Calculated properties

Hf2Ti2Al3 (P6/mmm) (-1.5% strain applied along the [1-100] axis) was studied in PBEsol+DMFT, where its largest lasting moment of a d shell in the paramagnet equals 0.189 μB, its largest instantaneous moment of a d shell equals 1.635 μB and its mass enhancement of the quasiparticles equals 1.146. HfVO4 (C2/m) ((001) in-plane biaxial strain of +1.6%) was studied in r2SCAN, where its volume equals 13.2 Å³ per atom. Within PBEsol, Nb3MoC4 (R-3m) is found to have a bulk modulus of 330 GPa. SrNiPb2 (Cmcm) (at 1.5 GPa) was studied in vdW-DF-cx, where its density of states within about 0.2 eV of the Fermi level equals 0.592 states/eV per atom. MoMnBr5 (C2/c) was studied in r2SCAN, where its mean electron effective mass equals 1.03 electron masses. Within r2SCAN, Ca6AlFeO2 (Fm-3m) is found to have a lattice constant a of 9.642 Å, a density of 2.633 g/cm³ and a mean distance to the nearest neighbour of 2.610 Å. Within HSE06, UIrSb (F-43m) is found to have a volume of 23.4 Å³ per atom. C6H4ClN3 (P-1) (1.5 GPa) was studied in r²SCAN+rVV10, where its mean electron effective mass equals 3.08 electron masses. Pt2Se3 (Cmcm) was studied in r²SCAN+rVV10, where its density equals 8.891 g/cm³, its mean distance to the nearest neighbour equals 2.467 Å, its lattice constant a equals 5.588 Å, its lattice constant b equals 13.02 Å, its lattice constant c equals 6.441 Å and its mean distance from the Pt site to its 4 nearest neighbours equals 2.487 Å. TaSnTeS2Se (Cm) was studied in rVV10, where its volume equals 27.4 Å³ per atom. IrMn (P4/mmm) (applied [110]–[001] shear of +2.4%) was studied in PBEsol, where its mean distance to the nearest neighbour equals 2.565 Å, its shortest distance from Mn to its first shell of neighbours equals 2.565 Å and its longest distance from Mn to its first shell of neighbours equals 2.660 Å. Within PET-OMat-S (machine-learned potential), Ru4Cu3Al3 (Cm) ((001) in-plane biaxial strain of -0.8%) is found to have an energy relative to the unstrained cell of 0.850 meV/atom and a mean in-plane stress, positive in tension of -1.256 GPa.